First-principles data

amorphous In-Ga oxide (In:Ga = 1:5), In atom (bonded to 6 O; 3.95 Å from the defect) at interstitial H (charge +1; as a hydroxyl; nearest metals Ga at 2.4 Å, Ga at 2.5 Å, In at 2.7 Å, Ga at 2.8 Å and Ga at 3.0 Å) / LAK on r2SCAN geometries (remark: such values missed their lab check, which had only other elements; a learned potential made the glass; the sign means little, as η is near 1) / ¹¹⁵In nuclear quadrupole coupling constant (C_Q): 165 MHz
amorphous mixed oxide of indium, gallium and zinc in the atomic proportions 2:1:1, In atom (bonded to 7 O; to 6 O without the defect; 3.81 Å from the defect) at an O vacancy holding one H (charge +1; as H on metal; the missing O was bonded to 3 In and 1 Zn; nearest metals Zn at 1.9 Å, In at 2.2 Å, In at 2.4 Å, In at 2.6 Å and In at 3.5 Å) / LAK on r2SCAN geometries (remark: such values missed their lab check, which had only other elements; a learned potential made the glass) / ¹¹⁵In nuclear quadrupole coupling constant (C_Q): -78 MHz
amorphous mixed oxide of indium, gallium and zinc in the atomic proportions 2:3:1, In atom (bonded to 6 O at 2.12 to 2.25 Å), pristine structure from quench run 1 / LAK on r2SCAN geometries (remark: such values missed their lab check, which had only other elements; a learned potential made the glass) / ¹¹⁵In nuclear quadrupole coupling constant (C_Q): 129 MHz
amorphous InGaO_x (In/Ga = 3/1), In atom (bonded to 5 O at 2.02 to 2.31 Å), pristine structure from quench run 1 / HSE06 on r2SCAN geometries (remark: such values missed their lab check, which had only other elements; a learned potential made the glass) / ¹¹⁵In nuclear quadrupole coupling constant (C_Q): 190 MHz
amorphous InZnO_x (In/Zn = 5/1), In atom (bonded to 5 O; to 6 O without the defect; 3.72 Å from the defect) at an O vacancy (charge +2; the missing O was bonded to 4 In; nearest metals In at 2.3 Å, In at 2.5 Å, In at 2.6 Å, In at 2.7 Å and Zn at 3.2 Å) / r²SCAN (remark: such values missed their lab check, which had only other elements; a learned potential made the glass; the sign means little, as η is near 1) / ¹¹⁵In nuclear quadrupole coupling constant (C_Q): -166 MHz / quadrupole asymmetry parameter η: 0.96
amorphous mixed oxide of indium, gallium and zinc in the atomic proportions 4:1:1, In atom (bonded to 5 O at 2.04 to 2.21 Å), pristine structure from quench run 1 / r²SCAN (remark: such values missed their lab check, which had only other elements; a learned potential made the glass) / ¹¹⁵In nuclear quadrupole coupling constant (C_Q): 125 MHz / quadrupole asymmetry parameter η: 0.78
amorphous In-Ga-Zn oxide (In:Ga:Zn = 1:1:2), In atom (bonded to 6 O at 2.12 to 2.30 Å), defect-free, quenched sample 6 / HSE06 on r2SCAN geometries (remark: such values missed their lab check, which had only other elements; a learned potential made the glass) / ¹¹⁵In nuclear quadrupole coupling constant (C_Q): -135 MHz
amorphous InZnO_x (In/Zn = 2/1), In atom (bonded to 6 O; 3.94 Å from the defect) at interstitial H (charge +1; as a hydroxyl; nearest metals In at 2.6 Å, Zn at 2.6 Å, In at 2.7 Å, In at 3.1 Å and In at 3.2 Å) / r²SCAN (remark: such values missed their lab check, which had only other elements; a learned potential made the glass; includes a lasting rearrangement of the glass; the sign means little, as η is near 1) / ¹¹⁵In nuclear quadrupole coupling constant (C_Q): -181 MHz / quadrupole asymmetry parameter η: 0.92
amorphous InGaZnO₄, In atom (bonded to 6 O at 2.06 to 2.50 Å), pristine structure from quench run 7 / r²SCAN (remark: such values missed their lab check, which had only other elements; a learned potential made the glass) / ¹¹⁵In nuclear quadrupole coupling constant (C_Q): 318 MHz / quadrupole asymmetry parameter η: 0.68
amorphous mixed oxide of indium, gallium and zinc in the atomic proportions 2:1:2, In atom (bonded to 5 O; 3.68 Å from the defect) at an O vacancy (charge 0; the missing O was bonded to 1 In, 1 Ga and 1 Zn; nearest metals Ga at 1.6 Å, Zn at 1.6 Å, In at 2.0 Å, In at 3.5 Å and Ga at 3.6 Å) / LAK on r2SCAN geometries (remark: such values missed their lab check, which had only other elements; a learned potential made the glass) / ¹¹⁵In nuclear quadrupole coupling constant (C_Q): -160 MHz
amorphous InGaO_x (In/Ga = 1/1), In atom (bonded to 6 O; 3.71 Å from the defect) at an O vacancy holding one H (charge +1; as H on metal; the missing O was bonded to 1 In and 2 Ga; nearest metals Ga at 1.8 Å, Ga at 2.2 Å, In at 2.5 Å, Ga at 2.8 Å and In at 3.6 Å) / HSE06 on r2SCAN geometries (remark: such values missed their lab check, which had only other elements; a learned potential made the glass) / ¹¹⁵In nuclear quadrupole coupling constant (C_Q): 72 MHz
amorphous In-Ga-Zn oxide (In:Ga:Zn = 5:1:3), In atom (bonded to 7 O; to 6 O without the defect; 3.54 Å from the defect) at an O vacancy (charge +2; the missing O was bonded to 2 In and 1 Zn; nearest metals Zn at 2.0 Å, In at 2.4 Å, In at 2.5 Å, In at 3.4 Å and In at 3.5 Å) / r²SCAN (remark: such values missed their lab check, which had only other elements; a learned potential made the glass) / ¹¹⁵In nuclear quadrupole coupling constant (C_Q): 145 MHz / quadrupole asymmetry parameter η: 0.61
amorphous InZnO_x (In/Zn = 1/1), In atom (bonded to 4 O; to 5 O without the defect; 2.29 Å from the defect) at an O vacancy (charge 0; the missing O was bonded to 4 In; nearest metals In at 1.7 Å, In at 2.2 Å, In at 2.3 Å, In at 2.6 Å and Zn at 3.1 Å) / LAK on r2SCAN geometries (remark: such values missed their lab check, which had only other elements; a learned potential made the glass; includes a lasting rearrangement of the glass) / ¹¹⁵In nuclear quadrupole coupling constant (C_Q): 153 MHz
amorphous mixed oxide of indium, gallium and zinc in the atomic proportions 3:1:1, In atom (bonded to 5 O and 1 H; to 5 O without the defect; 2.12 Å from the defect) at interstitial H (charge -1; as H on metal; nearest metals In at 1.9 Å, In at 2.1 Å, In at 2.9 Å, In at 3.2 Å and In at 3.7 Å) / LAK on r2SCAN geometries (remark: such values missed their lab check, which had only other elements; a learned potential made the glass; usually not the lowest form at this charge; includes a lasting rearrangement of the glass) / ¹¹⁵In nuclear quadrupole coupling constant (C_Q): 145 MHz
amorphous InGaO_x (In/Ga = 2/1), In atom (bonded to 5 O; 2.97 Å from the defect) at an O vacancy holding one H (charge +1; as H on metal; the missing O was bonded to 1 In and 2 Ga; nearest metals Ga at 2.1 Å, Ga at 2.5 Å, In at 3.1 Å, Ga at 3.2 Å and Ga at 3.6 Å) / LAK on r2SCAN geometries (remark: such values missed their lab check, which had only other elements; a learned potential made the glass) / ¹¹⁵In nuclear quadrupole coupling constant (C_Q): 260 MHz
amorphous InZnO_x (In/Zn = 1/3), In atom (bonded to 6 O; 2.62 Å from the defect) at interstitial H (charge +1; as a hydroxyl; nearest metals Zn at 2.3 Å, Zn at 2.3 Å, Zn at 2.5 Å, Zn at 2.5 Å and In at 2.6 Å) / r²SCAN (remark: such values missed their lab check, which had only other elements; a learned potential made the glass) / ¹¹⁵In nuclear quadrupole coupling constant (C_Q): 134 MHz / quadrupole asymmetry parameter η: 0.70
amorphous mixed oxide of indium, gallium and zinc in the atomic proportions 3:1:2, In atom (bonded to 5 O; to 6 O without the defect; 2.42 Å from the defect) at an O vacancy holding two H (charge 0; as two H on metals; the missing O was bonded to 2 In and 1 Ga; nearest metals Ga at 1.8 Å, In at 2.1 Å, In at 2.4 Å, Ga at 3.4 Å and Zn at 3.5 Å) / r²SCAN (remark: such values missed their lab check, which had only other elements; a learned potential made the glass) / ¹¹⁵In nuclear quadrupole coupling constant (C_Q): -193 MHz / quadrupole asymmetry parameter η: 0.14
amorphous mixed oxide of indium, gallium and zinc in the atomic proportions 1:1:4, In atom (bonded to 4 O and 1 H; to 5 O without the defect; 2.20 Å from the defect) at an O vacancy holding one H (charge +1; as H on metal; the missing O was bonded to 1 In and 3 Zn; nearest metals Zn at 1.7 Å, Zn at 1.9 Å, In at 2.2 Å, Zn at 2.5 Å and Ga at 3.6 Å) / LAK on r2SCAN geometries (remark: such values missed their lab check, which had only other elements; a learned potential made the glass) / ¹¹⁵In nuclear quadrupole coupling constant (C_Q): -241 MHz
amorphous mixed oxide of indium, gallium and zinc in the atomic proportions 5:1:6, In atom (bonded to 6 O at 2.13 to 2.36 Å), pristine structure from quench run 4 / r²SCAN (remark: such values missed their lab check, which had only other elements; a learned potential made the glass) / ¹¹⁵In nuclear quadrupole coupling constant (C_Q): 215 MHz / quadrupole asymmetry parameter η: 0.88
amorphous In-Ga oxide (In:Ga = 1:2), In atom (bonded to 5 O at 2.04 to 2.24 Å), defect-free, quenched sample 1 / r2SCAN with semicore states (remark: such values missed their lab check, which had only other elements; a learned potential made the glass) / ¹¹⁵In nuclear quadrupole coupling constant (C_Q): 405 MHz
amorphous In₂O₃, In atom (bonded to 6 O at 2.08 to 2.46 Å), pristine structure from quench run 2 / r²SCAN (remark: such values missed their lab check, which had only other elements; a learned potential made the glass) / ¹¹⁵In nuclear quadrupole coupling constant (C_Q): 173 MHz / quadrupole asymmetry parameter η: 0.74
amorphous InZnO_x (In/Zn = 1/2), In atom (bonded to 6 O at 2.13 to 2.34 Å), pristine structure from quench run 1 / LAK on r2SCAN geometries (remark: such values missed their lab check, which had only other elements; a learned potential made the glass) / ¹¹⁵In nuclear quadrupole coupling constant (C_Q): -77 MHz
amorphous mixed oxide of indium, gallium and zinc in the atomic proportions 2:2:1, In atom (bonded to 6 O; to 5 O without the defect; 2.64 Å from the defect) at interstitial H (charge -1; as a hydroxyl; nearest metals Zn at 2.5 Å, In at 2.6 Å, In at 2.6 Å, Zn at 2.9 Å and Ga at 3.0 Å) / HSE06 on r2SCAN geometries (remark: such values missed their lab check, which had only other elements; a learned potential made the glass; metals trap two of the electrons, and in HSE06 such forms are almost never as stable as charge +1; includes a lasting rearrangement of the glass) / ¹¹⁵In nuclear quadrupole coupling constant (C_Q): -127 MHz